Calculated properties

Formula, Symmetry, Case, Theory, Remark, Result
the second transition state in the aqueous cleavage of the Ge-O bond of GeCl3-OGeH3 (a cluster model of GeO2) by acid hydrolysis with H3O⁺, -, "3 further explicit waters, etchant at 1 mol/L, associative path; at this point: H transfer", B3LYP-D4/C-PCM, -, interatomic distance r(Ge-O) for the bond to the departing group 1.834 Å; magnitude of the unstable-mode frequency 161 cm-1
clean molybdenum (110) surface, -, "reaction MoO2Cl2 → MoOCl2* + O* at a full inhibitor layer of acetic acid (bound by AcOH → C2H3O* + O* + ½ H2; 3.9 per nm²), 1.54 nm² periodic slab, gas held at 10 Pa", transition-state theory on r2SCAN+rVV10, not checked against measurements; its electronic state is in doubt; with estimated vibrations, "kB T² d ln k/dT for the reaction from the adsorbed state at 400 °C 0.14 eV; log10(ν / s⁻¹) of the reaction out of the adsorbed state at 400 °C 13.2; log10 of the forward rate constant from the adsorbed state (s⁻¹) at 400 °C 12.1; log10 of the rate constant of the reverse reaction in s⁻¹ at 400 °C 8.0; base-10 logarithm of the per-site forward rate in s⁻¹ at 400 °C, assuming no reverse reaction 4.2"
GaP, "F-43m, #216", "Sc_Ga at the (110) APB, after shear displacement parallel to the boundary plane, starting from the ideal structure, defect charge q = 0", r2SCAN (VASP), not checked against measurements; the reference site may not be converged, "E_seg at the site nearest the fault plane, negative for binding 0.789 eV; ΔE_seg (most favorable site near the fault, negative = segregation favored) -0.173 eV"
the Σ17 (223)[1-10] symmetric tilt grain boundary in diamond-cubic Ge, -, -, DFT (PBEsol), not checked against measurements; a lower structure may exist; may not be converged; may depend on the cell's size, W_sep (work of separation) 1.80 J m-2
the gas-phase reaction HfCl4 + Si(OSiH3)3 → HfCl3 + SiCl(OSiH3)3, -, "second reactant: a molecular model of an E′ centre, which is a threefold Si with an unpaired electron; surface modeled: silica", ωB97X-D3(BJ), -, reaction entropy change ΔS at 298 K and a pressure of 1 bar 2.9 J/(mol K); reaction zero-point energy change ΔE_ZPE 3.5 kJ mol⁻¹
amorphous oxide with a metal composition of In:Ga:Zn = 2:1:3, -, "O atom (bonded to 1 Ga and 3 Zn; 3.37 Å from the defect) at interstitial H (charge +1; as a hydroxyl; nearest metals Zn at 2.5 Å, Zn at 2.5 Å, In at 2.7 Å, Zn at 2.7 Å and In at 3.0 Å)", HSE06 on r2SCAN geometries, "such values missed their lab check; a learned potential made the glass; the sign means little, as η is near 1", ¹⁷O NMR quadrupolar coupling parameter C_Q -2.21 MHz
NH2⁻ + WF fragmentation channel in DEA to gaseous WF(NH2), -, -, ωB97M-V//ωB97X-D3(BJ), not checked against measurements; a ground state's spin is unsure, "Eth (thermochemical, 0 K) 3.97 eV"
amorphous In-Zn-O with In:Zn = 1:3, -, "Zn atom (with a share of the trapped electrons; neighbours O at 2.01, 2.05 and 2.05 Å; nearest metal Zn at 2.45 Å; 4.82 Å from the defect) at interstitial H (charge -1; as a hydroxyl; nearest metals Zn at 2.3 Å, Zn at 2.5 Å, Zn at 2.6 Å, In at 2.7 Å and Zn at 3.0 Å)", DFT (r2SCAN), "such values missed their lab check; a learned potential made the glass; it may ionize in a larger cell; metals trap two of the electrons, and in HSE06 such forms are almost never as stable as charge +1", C_Q (e²qQ/h) of ⁶⁷Zn -10.6 MHz; electric field gradient asymmetry parameter 0.27
bond scission of adsorbed CH3C(O)CHCHCHCH that gives CH3C(O)CHCHCHC* and H* on rhodium (211), -, -, rev-vdW-DF2, this method missed its lab check, transition-state energy relative to the adsorbed reactant 0.25 eV
"layered hexagonal AlN alloyed with Mg and V (16.7% and 8.33% of the cation sublattice, respectively), flat layers imposed", -, "fully relaxed, single Al36Mg8V4N48 SQS", DFT (LDA), not checked against measurements, E − Ewz 96.5 meV per formula unit
SiBr2CH3* → SiBrCH3* + Br* on the Si-terminated tetragonal WSi2(112) surface, -, -, harmonic transition-state theory on optB88-vdW//rev-vdW-DF2, "the same calculation in rev-vdW-DF2 missed its lab check on barriers; no saddle, as the path falls straight to the products", "log₁₀ of the forward rate constant kf (s⁻¹) at 200 °C 7.2; log₁₀ of the forward rate constant kf (s⁻¹) at 300 °C 8.1; log₁₀ of the forward rate constant kf (s⁻¹) at 400 °C 8.7; log10(k_rev/s⁻¹) at 300 °C, per site at unit coverages 5.0"
amorphous Ga-Zn-O with Ga:Zn = 2:1, -, "O atom (neighbours Ga at 1.83 Å (which has 3 O), Ga at 1.89 Å (4 O), Zn at 2.13 Å (4 O); 3.15 Å from the defect) at an O vacancy holding one H (charge 0; as H on metal; the missing O was bonded to 3 Ga; nearest metals Ga at 1.7 Å, Ga at 1.9 Å, Ga at 2.2 Å, Zn at 3.1 Å and Ga at 3.1 Å)", HSE06 on r2SCAN geometries, not checked against measurements; a learned potential made the glass; this form is never the stable one in HSE06, A_iso(¹⁷O) -38.7 MHz; smallest-magnitude principal value of the ¹⁷O hyperfine tensor -30.2 MHz; ¹⁷O hyperfine tensor eigenvalue of second-largest magnitude -30.2 MHz; principal ¹⁷O HFCC (largest in magnitude) -55.6 MHz